tetragonal Cu$_{2}$PtZr (P4/mmm); r2SCAN; D$_{calc}$ 11.21 g cm⁻³; average nearest-neighbour interatomic distance 2.725 Å; a-axis lattice constant 3.854 Å; c-axis length 4.126 Å; mean distance between the zirconium site and the 12 closest atoms 2.790 Å